Simulation summary

compound	symmetry	system	functional	remark	electron affinity (EA) [eV]
(1 0 0) Ga1 I5 Rb4 surface	I4	t_film = 16.9 Å	SG4	-	1.67
(10-10) Au1 O2 Y1 surface	P6_3/mmc	t_film = 6.1 Å	r²SCAN	-	2.48
(0 1 0) double perovskite Ca2ScSbO6 surface	-	t_film = 5.6 Å	r²SCAN+D3(BJ)-ATM	-	2.70
HfPt2S3Se3	-	Te substituting for S (site 2 of 3) in a sheet, 1 in 9	r²SCAN+rVV10	-	4.62
(0 1 0) Al1 Ga1 S3 surface	Pnma	t_film = 7.1 Å	GGA-PBEsol	-	3.96
Mo1 S1 Se3 W1	P2_1/m	2D sheet, 1 layer thick	HSE06	doubtful	3.87
(0 0 1) Gd1 Lu1 O3 surface	Pnma	t_film = 5.6 Å	HISS	-	2.07
Cr1 P1 S3 Te1	-	Zn at the Cr position (Zn_Cr) in a sheet, 1 in every 6 substituted	LDA	-	5.50
(11-20) Au1 P1 Sr1 surface	P-6m2	t_film = 4.3 Å	LDA	-	2.46
Be1 C1 N2	-	slab cut parallel to the (100) plane, around 9 Å in thickness, indices relative to the ordered structure's axes, outermost C exchanged for Si	HSE06	-	4.18
Br2 Nb1 S2	C2/m	2D sheet, 1 layer thick	rVV10	-	4.21
KClF2	R-3m	(11-20) surface, 8.6 Å film	GGA-PBEsol	-	3.27